{"formula": "scheelite ZrGeO₄", "xc": "DFT-HSE06", "calculated smallest valence-to-conduction band separation at the same k-point [eV]": 5.96, "calculated band gap with SOC [eV]": 5.80}
{"formula": "PbNb2O6", "sg": "C2/c", "xc": "DFT-HSE06", "calculated smallest valence-to-conduction band separation at the same k-point [eV]": 4.10, "volumetric mass density [g cm⁻³]": 6.84, "formation energy with respect to competing phases [meV atom⁻¹]": -5, "measured": "PbNb2O6 (phase not stated): density = 6.6 g/cm³ (298 K)"}